NaLaScNbO6 (R3) was studied in DFT-HSE06, where its K_0 equals 98 GPa.
Within DFT-PBEsol, Hg3SSeTe (P3m1) is found to have a K_0 of 49 GPa.
MgRh2Al (P4/mmm) was studied in DFT-HSE06, where its K_0 equals 163 GPa.
TiIrGe (F-43m) was studied in DFT-r2SCAN, where its K_0 equals 177 GPa.
Within DFT-PBEsol, CdAu2Al (P4/mmm) is found to have a K_0 of 122 GPa.
La4GePTe2 (P2/m) was studied in DFT-HSE06, where its K_0 equals 62 GPa.
BaMgGe (Pnma) was studied in DFT-PBEsol, where its K_0 equals 36 GPa.
CuZnIn2 (P63/mmc) was studied in PET-OMAD-S (machine-learned potential), where its K_0 equals 61 GPa.
MgLaAg2 (R-3m) was studied in PET-OMAD-S (machine-learned potential), where its K_0 equals 52 GPa.
Within DFT-PBEsol, V4GaSi (P4/mmm) is found to have a K_0 of 189 GPa.
In2Al5As4Sb3 (R3m) was studied in PET-MAD-S 1.6 (machine-learned potential), where its K_0 equals 57 GPa.
Within PET-MAD-S 1.6+D3(BJ) (machine-learned potential), Ba2Ag5BiSe6 (C2/m) is found to have a K_0 of 49 GPa.
Bi3Tl3Se2STe3 (Cm) was studied in PET-OMat-S (machine-learned potential), where its K_0 equals 28 GPa.
Within PET-OMAD-S (machine-learned potential), CdPbAs2 (P-4m2) is found to have a K_0 of 47 GPa.
Within DFT-PBEsol, La2PdAl6 (P-3m1) is found to have a K_0 of 80 GPa.
BVO4 (I41/amd) was studied in DFT (LDA), where its K_0 equals 298 GPa.